DFT results

Ca2Ga2Se2S3 in P-3m1 | r2SCAN+rVV10 | highest phonon frequency: 467 cm-1 | mean phonon frequency: 193 cm-1 | Debye temperature of the mean phonon frequency: 371 K | widest phonon gap: 64 cm-1 | zero point energy: 36.0 meV/atom | isochoric specific heat at 298 K: 0.435 J/(g K)
Ca2GaRuO6 in P21/c, at 300 K | DFT-r2SCAN | frequency below which heat is carried in 100 nm grains (50%): 102 cm-1 | frequency below which heat is carried in 100 nm grains (90%): 233 cm-1